DFT results

We ran r²SCAN on neutral V_B in CsBC4N4 (No. 15) (40 atoms per supercell, pure elements as reference) and found that its formation energy is 4.20 eV.

When ordered In0.6Ga0.4As0.6Sb0.4 (100) (No. 44) (thickness t = 8.6 Å) is calculated with r²SCAN, the ionization potential is 4.80 eV.

When In2B2As3Sb (No. 8) is calculated with HSE06, the density of states within about 0.2 eV of the Fermi level is 0.063 states/eV per atom.

We ran mBEEF on ordered Mg0.5Cd0.5S0.5Se0.5 (11-20) (No. 156) (thickness t = 8.3 Å) and found that its electron affinity is 3.74 eV.

We ran HSE06 on Sb_Te in Cs2TeI4 (No. 139) (1/4 substitution) (remark: doubtful: it includes the strain energy of another functional's geometry) and found that its substitution energy is 0.04 eV.

When ScTiNi (No. 189) is calculated with r²SCAN, the density of states within about 0.4 eV of the Fermi level is 0.773 states/eV per atom.

When scandium(II) oxide (11-20) (No. 166) (thickness t = 13.1 Å) is calculated with MACE-MPA-0 (machine-learned potential), the surface energy is 0.72 J/m².

We ran r²SCAN on Pt9ZnSn2 (No. 123) and found that its lattice constant a is 3.982 Å and its lattice constant c is 11.94 Å.

When neutral V_Pd (site 6 of 7) in Pt2Pd13 (No. 2) (palladium-rich, 30 atoms/cell) is calculated with r2SCAN+rVV10, the formation energy is 1.33 eV.

We ran HISS on a (10-10) surface slab of Na3Ba3As2Bi (slab thickness of about 7 Å, surface indexed in the ordered cell) and found that its ionization potential is 2.42 eV.

We ran mTASK on rubidium calcium trichloride (101) (No. 127) (thickness t = 8.7 Å) and found that its ionization potential is 7.58 eV.

Experimentally, Nb2C (phase not stated) has a Debye temperature of 411 K. When α-niobium subcarbide (No. 62) is calculated with PET-OMat-S (machine-learned potential), the shear modulus (Hill average) is 97.90 GPa, the Young's modulus (Hill average) is 256.6 GPa, the Poisson's ratio (Hill average) is 0.311, the longitudinal speed of sound in a polycrystal is 6.816 km/s, the transverse speed of sound in a polycrystal is 3.573 km/s and the elastic Debye temperature is 490.4 K.